formula; symmetry; theory; remark; net magnetization [μB/atom]
Ti4PdZn; P4/mmm; r²SCAN; -; 0.00
KBiO2; C2/c, no. 15; r²SCAN; -; 0.00
Ti4ZnBi2; I4/mcm, no. 140; r²SCAN; -; 0.70
Cu2Hg3P10; R3m, no. 160; r²SCAN; -; 0.00
LaPt6B2; P6/mmm, no. 191; r²SCAN; -; 0.00
V2Ru3In; P-3m1, no. 164; r²SCAN; -; 0.17
delta3-MoN; -; r²SCAN; -; 0.00
Sm4HgS2; Cmcm, no. 63; r2SCAN+rVV10; "4f moments left out; the magnetic order is undecided"; 0.11
Cu2AlBS4; I-4, no. 82; r2SCAN+rVV10; -; 0.00
MnFe4; Fmmm, no. 69; r²SCAN; -; 0.00
A15 Ta3Sn; -; r²SCAN; -; 0.00
BeSnSb2; I-42d, no. 122; HSEsol; -; 0.00